Computed values

At the DFT-r2SCAN level, a Zn substitutional on Au (4-fold site) in tetragonal FrAuCl₃ (space group I4/mmm) (1 of 8 replaced) (remark: doubtful) shows a total spin magnetic moment of the cell of 0.500 Bohr magnetons and a maximum site-projected spin moment of 0.092 Bohr magnetons.

According to DFT-PBEsol, monoclinic Pb₄CdTeSSe₃ (space group Pm) has a formation energy of -0.47 eV atom⁻¹.

At the r2SCAN+rVV10 level, the (010) facet of monoclinic Ni₃Sb₂As₂ (space group P2₁/c) (15.9 Å thick layer) shows an electron work function of 4.83 eV.

At the BLYP level, Zr6ON3 (space group R3) (remark: doubtful: it includes the strain energy of another functional's geometry) shows a formation energy of -1.73 eV atom⁻¹.

At the DFT-HSE06 level, a Cd substitutional on Nb (12-fold site) in tetragonal Nb₃B₂ (space group P4/mbm) (1 of 18 replaced) shows a substitutional energy of 2.31 eV.

According to SOGGA11, monoclinic Ta₂Nb₇ (space group C2/m) has a near-Fermi-level density of states (DOS, window half-width ≈ 0.4 eV) of 1.413 states/eV per atom.

According to MGGAC, tetragonal InBN₂ (space group I-42d) (remark: doubtful) has a hole effective mass (harmonic mean over directions) of 0.916 mₑ.

When Zr (α (hcp), P63/mmc) is measured, the mean surface energy is 1.9 J/m². At the EAM (force field) level, the (110) facet of cubic Zr (space group Fm-3m) (4.7 Å thick layer) shows a surface energy σ of 1.62 J/m^2.